crystal  space group  theory  volume [Å³ per atom]
tetragonal NaPd3  I4/mmm  PET-OMat-S (machine-learned potential)  16.2